Simulation summary

PBEsol ΔSCF on r2SCAN+rVV10 geometries run on fluorinated monoclinic HfO2(-111), with 18.3 F per nm², surface Hf atom (bonded to 3 O and 4 F, and to O of the adsorbate; 2.1 Å below the adsorbate-free surface's top heavy atom) beside intact adsorbed EtCOOH, coverage 0.76 per nm² (remark: its lab check passed, but had no case like this; the surface is metastable, as it has a lower form; a bond of the surface opens; less sure for a transition metal in a compound) finished: Hf 4f7/2 binding energy shift relative to the substrate peak = 1.01 eV
PBEsol ΔSCF on r2SCAN+rVV10 geometries run on β-phase Ga2O3 (010) facet with a hydroxyl layer of 5.8 terminally bound and 5.8 bridge-bonded OH per nm², Hf atom (in C11H25HfN3; bonded to 3 N and 5 C, and to O of the surface) of reacted HfCp(NMe2)3 (turned into C11H25HfN3 (with H2 from the slab, on O)), adsorption density 0.73 nm⁻² (remark: not checked against measurements; other products may be lower; less sure for a transition metal in a compound) finished: ΔEB(Hf 4f7/2) vs. gas-phase CpHf[N(CH3)2]3 (Hf bonded to 3 N and 5 C) = 0.64 eV
r2SCAN ΔSCF on r2SCAN+rVV10 geometries run on hydroxylated monoclinic ZrO2(-111), with 4.5 bridging OH per nm², Hf atom (bonded to 6 C and 2 Cl, and to 2 O of the surface) of intact adsorbed HfCp2Cl2, coverage 0.75 per nm² (remark: not checked against measurements; partly dissociated, with a bond stretched by over 18%; at best metastable, as a reacted form is lower; a bond of the surface opens; less sure for a transition metal in a compound) finished: core-level Hf 4f7/2 binding-energy shift (relative to Hf bonded to 2 Cl and 10 C in gaseous HfCp2Cl2) = -0.97 eV, initial-state part of the Hf 4f7/2 shift (relative to Hf bonded to 2 Cl and 10 C in gaseous HfCp2Cl2) = 0.09 eV, final-state (screening) part of the Hf 4f7/2 shift (relative to Hf bonded to 2 Cl and 10 C in gaseous HfCp2Cl2) = -1.06 eV
HSE06 ΔSCF on r2SCAN+rVV10 geometries run on pristine β-Si3N4(0001), Hf atom (bonded to 4 N, and to 3 N of the surface) of intact adsorbed Hf(NEtMe)4, adsorption density 0.67 nm⁻² (remark: not checked against measurements; the surface is metastable, as it has a lower form; partly dissociated, with a bond stretched by over 18%; less sure, as electrons probably drifted into a level that the hole pulls down; less sure for a transition metal in a compound) finished: chemical shift of the Hf 4f7/2 binding energy relative to hafnium bonded to 4 nitrogen atoms in gaseous tetrakis(ethylmethylamido)hafnium = 2.02 eV
PBEsol ΔSCF on r2SCAN+rVV10 geometries run on (110) surface of tungsten with a 2×1 superstructure of oxygen in threefold hollows at half-monolayer coverage, Hf atom (in Cl3Hf; bonded to 3 Cl, and to 2 O and W of the surface) of the adsorbed product of the step HfCl4 → HfCl3* + Cl*, adsorption density 0.88 nm⁻² (remark: not checked against measurements; the product may have lower forms; less sure for a transition metal in a compound) finished: work-function-corrected Hf 4f7/2 binding energy shift vs. Hf with 4 bonded Cl neighbours in HfCl4 vapour (Φ of the adsorbate-free surface added) = -2.66 eV
PBEsol ΔSCF on r2SCAN+rVV10 geometries run on (110) surface of molybdenum with a 2×1 superstructure of oxygen in threefold hollows at half-monolayer coverage, Hf atom (in C13H17HfO; bonded to O and 10 C, and to O of the surface) of reacted Hf(MeCp)2Me(OMe) (split into C13H17HfO (on Mo and O) and CH3 (on Mo)), adsorption density 0.55 nm⁻² (remark: not checked against measurements; other products may be lower; less sure for a transition metal in a compound) finished: core-level Hf 4f7/2 binding-energy shift (relative to Hf bonded to O and 11 C in gaseous Hf(MeCp)2Me(OMe), after adding the adsorbate-free surface's work function) = 0.46 eV